Cu$_{2}$Sb (dicopper antimonide) (P4/nmm, no. 129), (001) surface plane, 12.3 Å thick by DFT (PBE) → nearest-neighbor distance averaged over all atoms 2.612 Å, distance between the top and bottom atomic planes of the slab 10.07 Å, minimum interatomic distance 2.528 Å
MgZn2O3 (P3m1), (11-20) surface, 8.1 Å film by DFT (PBEsol) → nearest-neighbor distance averaged over all atoms 1.917 Å, distance between the top and bottom atomic planes of the slab 6.500 Å, minimum interatomic distance 1.846 Å
ordered Sn$_{0.5}$Ge$_{0.5}$ (Imm2, no. 44), germanium-site arsenic (site 3 of 5), 1 out of 15 by r2SCAN+rVV10 → average DOS within approximately ±0.4 eV of the Fermi level 0.132 states/eV per atom
InGaSe2 (P63mc), Sn substituting for Ga, under -1.5% of biaxial strain in the (0001) plane, 1 in 8 by PBE+D3(BJ) (remark: doubtful) → substitution energy E$_{sub}$ 1.27 eV
hexagonal zinc sulphide, (10$\bar{1}$0) surface plane, 9.8 Å thick by DFT-LDA → electron affinity χ 4.09 eV [observed: ZnS (phase not stated): electron affinity 3.9 eV (300 K)]
α-NiS (P63/mmc) by DFT (PBE) (remark: doubtful) → average band velocity magnitude at E$_{F}$ 3.486 10⁵ m/s
ordered Al$_{0.25}$In$_{0.75}$P$_{0.5}$As$_{0.5}$ (P1, no. 1) by RPBE (remark: doubtful: it includes the strain energy of another functional's geometry) → excess enthalpy over a mechanical mixture of Cm In$_{2}$PAs and Cm Al$_{2}$PAs 9.442 meV/atom
Pt2GeSi (Pmma), (100) surface, 9.9 Å film by DFT (PBE) → WF 4.75 eV
L10 PdZn (P4/mmm), (101) surface, 4.4 Å film by DFT (PBE) → WF 4.54 eV
zirconium tungsten oxide Zr$_{3}$WO$_{8}$ (P1, no. 1) by vdW-DF-cx (remark: doubtful: it includes the strain energy of another functional's geometry) → excess enthalpy over a mechanical mixture of P21/c ZrO$_{2}$ and P21/c WO$_{2}$ 65.80 meV/atom
Mo-Co-Ni compound Mo$_{2}$Co$_{2}$Ni (I4/mmm, no. 139), (110) surface plane, 5.5 Å thick by DFT (PBEsol) → nearest-neighbor distance averaged over all atoms 2.464 Å, distance between the top and bottom atomic planes of the slab 3.807 Å, minimum interatomic distance 2.376 Å
La-Sn compound La$_{5}$Sn$_{3}$ (P6$_{3}$/mcm, no. 193), neutral interstitial hydrogen atom, calculated in a cell of 32 atoms by DFT (r2SCAN) → average DOS within approximately ±0.4 eV of the Fermi level 0.838 states/eV per atom